| Compound | Space group | Case | Functional | Remark | ⁹¹Zr anisotropic hyperfine coupling constant b (A∥ = a + 2b) [MHz] |
|---|---|---|---|---|---|
| monoclinic O2Zr | P2_1/c, monoclinic | La_Zr–Si_Zr pair, charge 0, spin 1/2, about C1 symmetry, nucleus: Zr with 7 O at 2.06 to 2.28 Å, 2.19 Å from the atom with the most spin | HSE06 | a lower, rearranged state exists; the isotropic part lacks core polarization | -1.43 |
| ordered Hf0.5Zr0.5O2 | Pc, monoclinic | La_Zr–Va_O pair, polar orthorhombic phase, Hf and Zr in alternate (001) planes, charge 0, spin 1/2, on the O site with 1 Hf and 2 Zr at a mean 2.11 Å, about C1 symmetry, nucleus: Zr with 6 O at 2.02 to 2.24 Å, 3.58 Å from the atom with the most spin | DD-PBE0 on HSE06 geometries | the isotropic part lacks core polarization | -11.5 |